First-principles data

formula	case	theory	remark	ΔH_298 with respect to the isolated reactants [kJ/mol]
intermediate minimum on the potential energy surface for the gas-phase ligand exchange Ta(CH3O)5 + Al(CH3)3 → Ta(CH3O)4(CH3) + Al(CH3O)(CH3)2	singlet, with both the reactant and the product bonds	ωB97M-V//ωB97X-D3(BJ)	not checked against measurements	-126.8
prereaction complex for the ligand exchange Nb(CH3)F4(g) + Al(CH3)3(g) → Nb(CH3)2F3(g) + Al(CH3)2F(g)	total electron spin 0	r2SCAN-D4//ωB97X-D3(BJ)	not checked against measurements	-44.8
the reactant complex of the gas-phase protolysis Ti(N(CH3)2)2Cl2 + N2H4 → Ti(N(CH3)2)(NH2NH)Cl2 + HN(CH3)2	singlet	r2SCAN-D4//ωB97X-D3(BJ)	not checked against measurements	-60.9
reactant complex of the gas-phase ligand exchange Mo((CH3)3CN)2Cl2 + Al(CH3)3 → Mo((CH3)3CN)2(CH3)Cl + Al(CH3)2Cl	total electron spin 0	PBE0-D3(BJ)//ωB97X-D3(BJ)	not checked against measurements	-84.4